Within hybrid DFT (HSE06), a regular Ge-Ge bond with added NH near the interface of nitrided GeO2 on Ge(001) (1.1 Å on the germanium side of interface no. 2) (remark: one site in one model; a lower structure may be missing; the defect moves or rebonds away from this site; not checked against measurements) is found to have a passivation reaction energy (negative if exothermic) exchanging atoms with N2 molecules and H2 molecules (Fermi level at mid-gap of Ge) of 0.00 eV and a passivation reaction energy (negative if exothermic) from NH3, releasing H2 (Fermi level at mid-gap of Ge) of 1.11 eV.
a Ge dangling bond (backed by two Si and one Ge) with added NH2 near the interface of SiO2 on relaxed Si0.5Ge0.5(001) (0.9 angstroms inside the Si0.5Ge0.5 from interface 1) was studied in HISS (remark: one site in one model; the site was built around H, so may be tight; a lower structure may be missing; not checked against measurements), where its passivation reaction energy (negative if exothermic) exchanging atoms with N2 molecules and H2 molecules (Fermi level at mid-gap of Si0.5Ge0.5) equals -1.82 eV and its passivation reaction energy (negative if exothermic) from NH3, releasing 1/2 H2 (Fermi level at mid-gap of Si0.5Ge0.5) equals -0.59 eV.